Computed values

formula & symmetry & functional & refractive index at long wavelengths & electronic permittivity & refractive index at 589 nm & birefringence at long wavelengths & birefringence at 589 nm & Abbe number \\
\hline
CsIn3Br8 & P-3m1 & r2SCAN+rVV10 shifted to the HSE06 gap & 1.78 & 3.16 & 1.87 & 0.074 & 0.107 & 10 \\